Computed values

[GLLB-SC] CsBrCl2 (space group P63/mmc), +3% biaxial strain in the (0001) plane: electron band mass = 2.47 mₑ
[hybrid DFT (HSE06)] Ga5Fe (space group I4/mcm) (remark: doubtful): formation energy per atom = 0.01 eV/atom
[DFT-PBEsol] Ca3Al2P4 (space group C2/c): cell volume per atom = 21.7 A^3/atom
[HSE12s] HfIn2Br2I4 (space group C2/m), +3% isotropic strain within the (100) plane: calculated minimum vertical band gap = 2.973 eV
[DFT (r2SCAN)] TiAl2 (space group I41/amd), at 5 GPa: DOS within ~0.4 eV of EF = 0.399 states/eV per atom
[r2SCAN+D3(BJ)] YOI (yttrium oxide iodide) (space group R-3m), -1.2% isotropic strain within the (0001) plane: strain perpendicular to the (0001) plane = 0.622 %
[MACE-MPA-0 (machine-learned potential)] YLi2AsO4 (space group P2/m): G_VRH = 41.07 GPa, VRH-averaged elastic modulus E = 105.8 GPa, νH = 0.287, aggregate compressional wave velocity VP = 5.665 km/s, isotropic aggregate VS = 3.093 km/s, Debye temperature ΘD from the average sound velocity = 452.6 K
[DFT (r2SCAN)] Al3Fe2Ru (space group P4/mmm) (remark: doubtful: it relaxed to a cell whose proportions differ from the given one's by over 8%): cell volume per atom = 12.9 A^3/atom
[DFT (r2SCAN)] VTeS (space group P2/m), AFM stacking of FM (001) layers (remark: doubtful: it includes the strain energy of another functional's geometry): energy relative to the solution obtained from ferromagnetic initial spins = 0.28 meV per V atom
[vdW-DF2] ZrTiN2 (space group C2): DOS within ~0.4 eV of EF = 0.438 states/eV per atom
[DFT (LDA)] MnSrP (space group P4/nmm): magnetic moment = 0.45 Bohr magnetons per atom
[hybrid DFT (HSE06)] Bi4Mg4CaBa (space group Cmme): calculated minimum vertical band gap = 0.530 eV